Calculated properties

Calculations on a neutral vacant Sc site (VSc) in ScMnCo2C (P2/m) (30-atom cell) with PBEsol yield a density of states within about 0.4 eV of the Fermi energy of 0.762 states/eV per atom, a spin polarization ratio near the Fermi energy of -39.87 %, a total spin magnetic moment of the cell of 14.85 μ_B and a largest atomic spin magnetic moment of 1.705 μ_B.
Calculations on NiRh2Al3 (P-3m1) with r2SCAN yield a density of states within about 0.4 eV of the Fermi energy of 0.512 states/eV per atom.
With r2SCAN+SOC, we obtain for Ce substituting for Nd in NdCoSi3 (I4mm) (1 in 5) (remark: doubtful: the cells may be in different spin or electronic states, so their differences needn't come from the stated change) a density of states within about 0.4 eV of the Fermi energy of 0.527 states/eV per atom, a total spin magnetic moment of the cell of 11.93 μ_B, a largest atomic spin magnetic moment of 2.745 μ_B and a magnitude of the largest atomic orbital magnetic moment of 0.593 μ_B.
With LDA, we obtain for a neutral vacant C site (VC) (next to 3 Hf and 3 Nb) in Hf2NbC3 (P-3m1) (24-atom cell) a density of states within about 0.4 eV of the Fermi energy of 0.272 states/eV per atom.
Calculations on a Fe atom occupying a Mn lattice site (FeMn) in Mn2Co5Ni (Cmmm) (1 in 8) with PBEsol yield a density of states within about 0.4 eV of the Fermi energy of 1.492 states/eV per atom, a spin polarization ratio near the Fermi energy of 35.64 %, a total spin magnetic moment of the cell of 20.66 μ_B and a largest atomic spin magnetic moment of 2.432 μ_B.
Calculations on SrHgSn (Cmc21) with optB88-vdW yield a density of states within about 0.4 eV of the Fermi energy of 0.227 states/eV per atom.
With HSE06, we obtain for CaPtPdGa2 (P4/nmm) a density of states within about 0.4 eV of the Fermi energy of 0.386 states/eV per atom.
With HSE06, we obtain for a Hf atom occupying a Sc lattice site (HfSc) in Sc2C (discandium carbide) (P-3m1) (1 in 18) a density of states within about 0.4 eV of the Fermi energy of 0.566 states/eV per atom.
Calculations on a neutral He interstitial in PdIn (P6/mmm) (36-atom cell) with PBEsol yield a density of states within about 0.4 eV of the Fermi energy of 0.385 states/eV per atom.
Calculations on a Ca atom occupying a Ba lattice site (CaBa) (site 1 of 2) in NaBa3Ru2O9 (P-3m1) (1 in 6) with vdW-DF yield a density of states within about 0.4 eV of the Fermi energy of 0.660 states/eV per atom.
Calculations on Sr2Au3AgGa4 (P-4m2) with PBEsol yield a density of states within about 0.4 eV of the Fermi energy of 0.453 states/eV per atom.
Calculations on C substituting for N (site 6 of 6) in HfZr4TiN6 (P4mm) (1 in 24) with N12 yield a density of states within about 0.4 eV of the Fermi energy of 0.362 states/eV per atom.
Calculations on a Sb atom occupying a Sn lattice site (SbSn) in MgSc2Sn (P4/mmm) (1 in 8) with vdW-DF-C09 yield a density of states within about 0.4 eV of the Fermi energy of 0.984 states/eV per atom.
With N12, we obtain for RuRhPt6 (P4/mmm) a density of states within about 0.4 eV of the Fermi energy of 1.550 states/eV per atom.
With LDA, we obtain for a neutral vacant Cu site (VCu) (next to 4 Al, 6 Cu and 2 Ti) in TiCu2Al (P2/m) (36-atom cell) a density of states within about 0.4 eV of the Fermi energy of 0.796 states/eV per atom.
With optB88-vdW, we obtain for a Ta atom occupying a Zr lattice site (TaZr) (3-fold site) in Zr3AlC2 MAX phase (1 in 24) a density of states within about 0.4 eV of the Fermi energy of 0.302 states/eV per atom.